Computed values

crystal  case  theory  remark  reactive adsorption energy from the gas (negative if exothermic) [eV]
hexafluoroacetylacetone (enol) adsorbed on amorphous SiO2 with 4.1 Si-CH3 per nm²  coverage 0.69 per nm², reacted: C6H5O2F6 (with CH3 from the surface, on Si)  rev-vdW-DF2//r2SCAN+rVV10  not checked against measurements; one small patch, and a learned potential made the glass; other products may be lower  -1.33
MoO2Cl2 adsorbed on bare monoclinic HfO2(001)  coverage 0.95 per nm², reacted: split into MoO2Cl (on Hf and O) and Cl (on Hf), 1 Mo-Cl bond opened  r2SCAN+rVV10  not checked against measurements; the surface is metastable, as it has a lower form; other products may be lower  -4.39
HNEt2 adsorbed on hydroxylated anatase TiO2(001), with 4.7 terminal OH per nm²  coverage 0.78 per nm², reacted: C4H12N (with H from the surface, unbound)  HSE06-D3//r2SCAN+rVV10  not checked against measurements; the real surface's reconstruction is left out; other products may be lower  -1.42
AlMe3 adsorbed on hydroxylated α-Al2O3(1-102), with 4.1 terminal OH and 4.1 bridging OH per nm²  coverage 0.82 per nm², reacted: split into AlC2H6 (on Al and O) and CH3 (on Al), 1 Al-C bond opened  HSE06-D3//r2SCAN+rVV10  not checked against measurements; counts from the monomer, though the vapour can be largely dimers; other products may be lower  -2.52
Si(100)-(2×1) with one F on each dimer atom and adsorbed AlCl3  coverage 0.85 per nm², reacted: split into AlFCl2 (with F from the surface, on F) and Cl (on Si), 1 Al-Cl bond opened  HSE06-D3//r2SCAN+rVV10  not checked against measurements; counts from the monomer, though the vapour can be largely dimers; other products may be lower  -1.30
SiHCl3 adsorbed on fluorinated β-Ga2O3(010) with 2.9 terminal and 8.7 bridging F per nm²  coverage 0.73 per nm², reacted: split into SiHFCl2 (with F from the surface, on Ga) and Cl (on Ga), 1 Si-Cl bond opened  ωB97M-V//r2SCAN+rVV10  not checked against measurements; the surface is metastable, as it has a lower form; other products may be lower  -1.68
GeCl4 adsorbed on the Ir(111)(2×2)-O surface with O in fcc hollows at 1/4 ML  coverage 0.98 per nm², reacted: split into GeCl (on Ir) and 3 × Cl (on Ir), 3 Ge-Cl bonds opened  rev-vdW-DF2  not checked against measurements; other products may be lower  -2.28
AlMe3 adsorbed on bare amorphous InGaZnO4  coverage 0.86 per nm², reacted: split into AlC2H6 (on O and Zn) and CH3 (on In), 1 Al-C bond opened  rev-vdW-DF2//r2SCAN+rVV10  not checked against measurements; one small patch, and a learned potential made the glass; counts from the monomer, though the vapour can be largely dimers; other products may be lower  -3.37
MoO2Cl2 adsorbed on a free monolayer of MoS2, with one top S in 16 missing  coverage 0.72 per nm², reacted: split into MoOCl2 (on S) and O (on Mo), 1 Mo-O bond opened  RPBE-D3//r2SCAN+rVV10  not checked against measurements; other products may be lower  -1.13
SiF4 adsorbed on bare Si0.5Ge0.5(100), with buckled dimers (p(2×2))  coverage 0.82 per nm², reacted: split into SiF3 (on Ge) and F (on Si), 1 Si-F bond opened  RPBE-D3//r2SCAN+rVV10  the same calculation in r2SCAN+rVV10 missed its lab check; one random arrangement of the alloy; other products may be lower  -1.17
adsorbed SiH2Cl2 on a hydroxylated wurtzite ZnO(10-10) slab with 3.0 terminal OH, 3.0 bridging OH and 3.0 H2O per square nanometre  coverage 0.75 per nm², reacted: split into SiOH3Cl (with OH from the surface, unbound) and Cl (on Zn), 1 Si-Cl bond opened  RPBE-D3//r2SCAN+rVV10  not checked against measurements; other products may be lower  -1.40
NF3 adsorbed on the clean, buckled-dimer Ge(100)-p(2×2) surface  coverage 0.78 per nm², reacted: split into NF2 (on Ge) and F (on Ge), 1 F-N bond opened  RPBE-D3//r2SCAN+rVV10  the same calculation in r2SCAN+rVV10 missed its lab check; other products may be lower  -2.98
HF on the 0.5 ML threefold-O (2×1) precovered Mo(110) surface  coverage 0.89 per nm², reacted: split into F (on Mo) and H (on Mo), 1 F-H bond opened  r2SCAN+rVV10  not checked against measurements; other products may be lower  -1.61
GaMe3 adsorbed on bare AlN(10-10)  coverage 1.08 per nm², reacted: split into GaCH3 (on Al and N) and 2 × CH3 (on Al), 2 Ga-C bonds opened  ωB97M-V//r2SCAN+rVV10  not checked against measurements; other products may be lower  -2.65
adsorbed H2O2 on bare Ti(0001)  coverage 0.84 per nm², reacted: split into 2 × OH (on Ti), 1 O-O bond opened  rev-vdW-DF2  the same calculation in r2SCAN+rVV10 missed its lab check; the program warned about an electronic state  -8.89
OH adsorbed on GaN(0001), with OH on three in four of the top Ga atoms and H2O on the rest  coverage 0.95 per nm², reacted: OH2 (with H from the surface, unbound)  HSE06-D3//r2SCAN+rVV10  not checked against measurements; the slab has an unscreened polarization field; the surface is metastable, as it has a lower form; other products may be lower  -0.53
adsorbed B2H6 on bare W(110)  coverage 0.88 per nm², reacted: split into BH3 (on W), BH2 (on W) and H (on W), 3 B-H bonds opened  RPBE  the same calculation in r2SCAN+rVV10 missed its lab check; other products may be lower  -2.78
SiI4/NiSi(010), clean surface, Pnma setting (b shortest)  coverage 0.89 per nm², reacted: split into SiI2 (on Ni and Si) and 2 × I (on Ni and Si), 2 I-Si bonds opened  rev-vdW-DF2  not checked against measurements; the thin slab distorts; the surface is metastable, as it has a lower form; other products may be lower  -3.92